Tl2ScSbTe4 [P2/m] was studied in r2SCAN+rVV10, where its average Bader charge of Tl equals 0.46 e, its average Bader charge of Sc equals 1.69 e, its average Bader charge of Sb equals 0.69 e and its average Bader charge of Te equals -0.82 e.

Y6C2SeS3 [C2/m] was studied in r²SCAN, where its average Bader charge of Y equals 1.81 e, its average Bader charge of C equals -2.36 e, its average Bader charge of Se equals -1.49 e and its average Bader charge of S equals -1.55 e.

Within r²SCAN, Mo6Fe3RhN2 [P21] is found to have an average Bader charge of Mo of 0.69 e, an average Bader charge of Fe of -0.02 e, an average Bader charge of Rh of -0.98 e and an average Bader charge of N of -1.54 e.

MoCr3B4 [Imm2] was studied in r²SCAN, where its average Bader charge of Mo equals 0.72 e, its average Bader charge of Cr equals 0.85 e and its average Bader charge of B equals -0.82 e.

Na2BiNpO6 [P21/c] was studied in r²SCAN, where its average Bader charge of Na equals 0.89 e, its average Bader charge of Bi equals 2.05 e, its average Bader charge of Np equals 2.91 e and its average Bader charge of O equals -1.12 e.

Within r2SCAN+U, Rb2K3PuO6 [C2/m] is found to have an average Bader charge of Rb of 0.83 e, an average Bader charge of K of 0.84 e, an average Bader charge of Pu of 2.69 e and an average Bader charge of O of -1.14 e.

Within r²SCAN, ScF3 [Pm-3m] is found to have an average Bader charge of Sc of 2.29 e and an average Bader charge of F of -0.76 e.

Fe14ZnAl [P4/mmm] was studied in r²SCAN, where its average Bader charge of Fe equals -0.09 e, its average Bader charge of Zn equals -0.10 e and its average Bader charge of Al equals 1.31 e.

Within r²SCAN, Ti3Zn [I4/mmm] is found to have an average Bader charge of Ti of 0.49 e and an average Bader charge of Zn of -1.46 e.

Sc3Ir4Al8 [Fm-3m] was studied in r²SCAN, where its average Bader charge of Sc equals 1.55 e, its average Bader charge of Ir equals -4.71 e and its average Bader charge of Al equals 1.77 e.

Within r²SCAN, Bi12GaO20 [I23] is found to have an average Bader charge of Bi of 1.90 e, an average Bader charge of Ga of 1.87 e and an average Bader charge of O of -1.24 e.

Within r²SCAN, Sr3Pt8Ag [R3m] is found to have an average Bader charge of Sr of 1.39 e, an average Bader charge of Pt of -0.55 e and an average Bader charge of Ag of 0.21 e.